YZr2N3 in No. 139, (001) surface, 13.9 Å thick film by r2SCAN+D3(BJ) (remark: doubtful) => workfunction 2.16 eV
La2Au4Ga3Si in No. 115, neutral silicon antisite on the gallium site (4-fold site), 30-atom supercell, referenced to the pure elements by HSE06 hybrid DFT (remark: doubtful: it includes the strain energy of another functional's geometry) => E_form 0.32 eV
MnSn4 in Fmmm, neutral O interstitial, 30-atom cell by GGA-PBEsol => DOS within ~0.4 eV of E_F 0.631 states/eV per atom, DOS spin polarization near E_F -0.03 %, total spin magnetic moment of the cell 0.102 Bohr magnetons
Ti2NbIn in No. 225, (110) surface, 9.2 Å thick film by PET-OMAD-S (machine-learned potential) => surface energy per unit area 1.71 J/m²
manganese disulfide in No. 166, free-standing 2D crystal, 3-layer stack by DFT-LDA => total magnetic moment per atom 0.90 Bohr magnetons per atom
ordered In0.75Ga0.25Sb in No. 8, sulfur-for-antimony substitution (site 6 of 8), 1/24 substitution by DFT-LDA (remark: doubtful: it includes the strain energy of another functional's geometry) => energy of substitution -0.61 eV
ZrMo2O8 in P-3m1, Pd substituting for Mo, 25% Pd by HSE06+D3 (remark: doubtful: two programs disagree under rVV10) => lattice parameter along the a axis 5.817 Å, unit-cell parameter c 6.260 Å, relative change in volume per atom 1.278 %
W2Mo2GeSi7 in Cm, neutral W vacancy (next to 2 Ge and 8 Si), 36-atom cell by vdW-DF3-opt1 => DOS within ~0.4 eV of E_F 0.139 states/eV per atom
Ba5SrO6 in No. 12 by r2SCAN meta-GGA => hole effective mass (harmonic mean over directions) 1.044 mₑ
holmium orthovanadate in No. 141, (110) surface, 10.0 Å thick film by GGA-PBEsol => ⟨d_NN⟩ 1.797 Å, film thickness measured between the outermost atomic centers 9.467 Å, minimum distance between any two atoms 1.691 Å
Fe4Pt4Ni in No. 139 by MACE-MPA-0 (machine-learned potential) => lowest optical phonon frequency at Γ (imaginary shown as negative) 73.58 cm-1
Ba2LaRuO6 in No. 148, lead-for-ruthenium substitution, 1/4 substitution by vdW-DF2 (remark: not the ground state; doubtful: it includes the strain energy of another functional's geometry) => energy of substitution 2.42 eV
MnIr2Ni6 in P-1 by PET-OMat-S (machine-learned potential) (remark: not the ground state) => volume 11.8 Å³/atom
Ni4AgCu4Sn3 in No. 8, bismuth-for-tin substitution (next to 2 Ag, 6 Cu and 4 Ni), 1/9 substitution by r2SCAN+SOC (remark: doubtful: it includes the strain energy of another functional's geometry) => energy of substitution 1.27 eV
MgScZnIn in F-43m by HSE06 hybrid DFT => calculated VBM–CBM gap 0.00 eV
Ba3Zr2TaO9 in P-3m1 by r2SCAN meta-GGA => DOS within ~0.4 eV of E_F 0.188 states/eV per atom
Sr2SnS3 in C2/c, (100) surface, 12.6 Å film by GGA-PBEsol => surface energy per unit area 0.78 J/m²
LiSeAsS in Cm, Ge substituting for As, 1 in 8 by HSE06 hybrid DFT (remark: doubtful: it includes the strain energy of another functional's geometry) => energy of substitution 0.19 eV
KSmS2 in No. 166 by PBEsol+SOC => DOS within ~0.2 eV of E_F 1.952 states/eV per atom, largest atomic spin magnetic moment 5.099 Bohr magnetons, maximum absolute local orbital moment 2.006 Bohr magnetons
RhAg8 in I4/mmm, neutral Ag vacancy (next to 11 Ag and 1 Rh), 27-atom cell, Rh-rich by PET-OMat-S (machine-learned potential) => E_form 0.94 eV
MgSc2Au2 in P4/mbm, (100) surface, 15.3 Å film by r2SCAN meta-GGA => calculated VBM–CBM gap 0.00 eV
ScGe3 in No. 63 by HSE06 hybrid DFT => DOS within ~0.2 eV of E_F 0.283 states/eV per atom
K2SeSO8 in No. 1 by MACE-MPA-0 (machine-learned potential) => volume 17.6 Å³/atom
Pb4SeTe3 in C2/m by r2SCAN meta-GGA => lattice parameter along the a axis 7.894 Å, b-axis length 4.558 Å, unit-cell parameter c 29.86 Å